| Formula | Case | Method | Remark | Result |
|---|---|---|---|---|
| individual In atom on a free-standing 1H-MoSe2 membrane with a defect cut from its upper face by removing one Mo and three Se atoms bonded to it | - | HSE06+rVV10 on r2SCAN+rVV10 geometries | not checked against measurements; leaving the opening costs more | top-to-bottom penetration barrier (Eb) from the as-landed adsorbed state 0.30 eV; through-sheet diffusion barrier from below, starting at the landing site 0.23 eV; trans-sheet penetration energy barrier measured from the deepest adsorption or binding site 0.54 eV |
| O_i in a TaN(001)/a-HfO2/TaN(001) stack with 4.8 extra O atoms/nm² | 3.2 Å inside the electrode from interface 1, 8.0×10¹³ per cm² | GGA-PBEsol | one site in one model | net atomic charge of O from Bader analysis -1.23 e |
| amorphous InGaZnO_x (In/Ga/Zn molar ratio 1/1/2) | O atom (bonded to 1 In, 1 Ga and 1 Zn; 2.84 Å from the defect) at interstitial H (charge -1; as a hydroxyl; nearest metals Ga at 2.5 Å, Zn at 2.8 Å, In at 2.9 Å, Ga at 3.0 Å and Zn at 3.3 Å) | r²SCAN | not checked against measurements; a learned potential made the glass; metals trap two of the electrons, and in HSE06 such forms are almost never as stable as charge +1; includes a lasting rearrangement of the glass; without the cell's charged background, about 0.2 eV higher per unit of positive charge; with the core hole its sign may differ | initial-state O 1s core-level binding energy shift relative to the O average in the defect-free film -0.04 eV; defect-induced initial-state shift in the O 1s binding energy of the same atom 0.12 eV |
| bare Cu(111) | full inhibitor layer of trimethoxy(propyl)silane (bound by Si(nPr)(OMe)3 → SiC6H15O3* + ½ H2), 1.48 nm² cell, 2.0 molecules per nm² | optB88-vdW//r2SCAN+rVV10 | r2SCAN+rVV10 missed its lab check on layers' densities and losses; the full layer is bonded otherwise than a lone molecule; the full layer is unfavourable at 200 °C and 100 Pa; this layer may not form | mean reaction energy per molecule -0.12 eV; adsorption reaction energy of the weakest-bound molecule in the layer (negative = exothermic) -0.15 eV |
| free pair of neutral palladium and indium atoms | lowest electronic state found, relative to the separate atoms | scalar-relativistic r2SCAN | not checked against measurements | E_int at R = 0.8 Å 620.3 eV; E_int at R = 0.9 Å 387.2 eV; E_int at R = 1 Å 249.1 eV; E_int at R = 1.1 Å 161.9 eV; E_int at R = 1.2 Å 106.1 eV; E_int at R = 1.3 Å 68.74 eV |
| wurtzite-structure AlN with 6.25% cation-site occupancy by hafnium and 2.08% charge-compensating metal-site vacancies | (0001) film at -1% biaxial strain, one quasi-random Al44Hf3N48 cell | r²SCAN | the same calculation in r2SCAN+rVV10 missed its lab check | square of the thickness-mode electromechanical coupling factor kt 6.2 % |
| 4-atom Cu cluster on Ru(0001), with a full layer of H in fcc hollows | unreacted with the surface | RPBE | the same calculation in r2SCAN+rVV10 missed its lab check; rests on an intact structure that is metastable against reacting with the surface | energy of the heaped or upright form less the flat-lying form -0.38 eV |
| hydrolysis of SiF3–OSi(OH)3 (a cluster mimicking SiO2) at the Si–O bond promoted by H3PO4(aq) | 3 further explicit waters, etchant at 1 mol/L, associative path | B3LYP-D4/C-PCM | this method missed its lab check | free-energy increase ΔG at 25 °C between the two states identified by ωB97M-V as setting the barrier 39.8 kJ/mol |